Simulation summary

A surface Hf atom (bonded to 6 O; 0.8 Å below the adsorbate-free surface's top heavy atom) beside intact adsorbed Si2H6 on bare monoclinic HfO2(001) (coverage 0.95 per nm²) was studied in PBEsol ΔSCF on r²SCAN+rVV10 geometries (remark: its lab check passed, but had no case like this; the surface is metastable, as it has a lower form; its calibration, in a metal, may not carry over; at best metastable, as a reacted form is lower; a bond of the surface opens; less sure for a transition metal in a compound), where its core-level Hf 4f7/2 binding energy (from the vacuum level of the adsorbate-free surface, calibrated to one measured line) equals 21.85 eV.